Simulation summary

formula & case & theory & remark & result \\
\hline
3-layer stack of BN in Ab Ca Ac stacking & site order: bottom to top, uppercase = anion & DFT (LDA) & not checked against measurements & valence-band maximum (VBM) vs. vacuum above the slab -6.134 eV; vacuum-aligned CBM (top-side vacuum reference) -1.927 eV \\
amorphous phase of In-Ga-Zn-O with 3:1:1 cation stoichiometry & O atom (bonded to 2 In and 1 Ga; 3.03 Å from the defect) at an O vacancy (charge 0; the missing O was bonded to 2 In and 2 Zn; nearest metals In at 1.8 Å, Zn at 2.0 Å, Zn at 2.1 Å, In at 2.4 Å and Zn at 3.2 Å) & DFT (r2SCAN) & not checked against measurements; a learned potential made the glass; with the core hole its sign may differ & O 1s binding energy shift in the initial-state approximation, relative to the O mean in the pristine film -0.12 eV; O 1s binding energy shift in the initial-state approximation, relative to the same atom without the defect -0.08 eV \\
amorphous SiO2 with one OH group to six Si (modelled as Si36O75H6) & reaction Si-O + HCl → Si-Cl + H-O of one molecule with one Si-O bond, at one 1.61 Å bond picked for a low transition state, with the attacked Si bonded to 4 O, and the leaving O to 2 Si at an angle of 140° to the bond & transition-state theory on r²SCAN+rVV10 & not checked against measurements; the glass is a bond-switching model; the highest of 2 saddles; rough, as the saddle's unstable mode wasn't resolved; a higher saddle may lie on the way; no tunnelling or back reaction & log10(A/s⁻¹) at 25 °C (ZPE term included in A) 10.0; log10 of the rate constant in s⁻¹ from the pre-reaction complex at 400 °C 1.8; log10 of the rate in s⁻¹, normalized per bond, at the equilibrium gas loading for 1 bar and 400 °C -1.0; log10(A/s⁻¹) at 400 °C (ZPE term included in A) 10.5; log10 of the rate constant in s⁻¹ from the pre-reaction complex at 900 °C 5.7; log10 of the rate in s⁻¹, normalized per bond, at the equilibrium gas loading for 1 bar and 900 °C 1.7 \\
reaction B2H6(g) → 2 B(s) + 3 H2(g) & - & r²SCAN+rVV10//rev-vdW-DF2 & not checked against measurements & ΔE_elec of reaction 0.07 eV; Gibbs free energy of reaction at 200 °C and 1 bar partial pressure of each gas -1.22 eV; Gibbs free energy of reaction at 300 °C and 1 bar partial pressure of each gas -1.42 eV; Gibbs free energy of reaction at 400 °C and 1 bar partial pressure of each gas -1.63 eV \\